tetragonal Zn2InHgAl2 [#99] by r2SCAN+D3(BJ) -> V/N 18.4 Å³/atom
tetragonal CsCaP [#129], +0.5% biaxial strain parallel to (001) by PBEsol -> V/N 33.6 Å³/atom
orthorhombic In2Al2GaP4As [#44] by r2SCAN -> V/N 22.9 Å³/atom
tetragonal Pb2TiHfO6 [#99] by PBEsol -> V/N 13.3 Å³/atom
hexagonal TiCoGe [#189], +3.6% biaxial strain parallel to (0001) by PET-OMat-S (machine-learned potential) -> V/N 14.1 Å³/atom
tetragonal Pd8Te [#139], uniaxial strain ∥ [001]: +2% by HSE06 -> V/N 15.6 Å³/atom
orthorhombic B3N2P [#44], +1.2% biaxial strain parallel to (100) by SOGGA11 -> V/N 7.7 Å³/atom
W3Cu [Pm-3n] by EAM (force field) -> V/N 15.7 Å³/atom
tetragonal MgPd5P [#123] by PBEsol -> V/N 14.8 Å³/atom
trigonal CaAg2Se2 [#164] by PBEsol -> V/N 22.2 Å³/atom
TaIr2 [P2/m] by HSEsol -> V/N 14.8 Å³/atom
rhombohedral V3Co4Zn [#166] by PBEsol -> V/N 11.5 Å³/atom
HfCuSn [P4/nmm] by SevenNet-l3i5 (machine-learned potential) (remark: doubtful: it relaxed to a cell whose proportions differ from the given one's by over 8%) -> V/N 18.9 Å³/atom
orthorhombic MgZrTa [#67] by PET-OMAD-S (machine-learned potential) -> V/N 20.3 Å³/atom
full-Heusler TaFe2Al, +1.6% biaxial strain parallel to (110) by PBEsol -> V/N 12.8 Å³/atom
orthorhombic Cd2SeTe [#31] by r2SCAN -> V/N 31.9 Å³/atom
triclinic ZrAuCl6 [#2], -3% biaxial strain parallel to (010) by HSE06+D3(BJ) -> V/N 23.8 Å³/atom
trigonal BaMgAu2Al2 [#164] by MACE-MPA-0 (machine-learned potential) -> V/N 23.3 Å³/atom
cubic CuPtSb [#216] by LDA -> V/N 18.2 Å³/atom
trigonal NaAgPtBr6 [#149] by r2SCAN -> V/N 29.7 Å³/atom
Al5Ge [Cmmm] by SG4 -> V/N 16.4 Å³/atom
orthorhombic MgScCo2Ni2 [#44] by PET-OMat-S (machine-learned potential) -> V/N 13.4 Å³/atom
MgZn5S4Se2 [P3m1] by LDA -> V/N 20.3 Å³/atom
rhombohedral In3GaN3Sb [#160] by PBEsol -> V/N 18.2 Å³/atom